Within PBE+D3(BJ), a sheet of NdLaTe6 (Amm2) (1 layer) (remark: doubtful) is found to have a WF of 4.86 eV.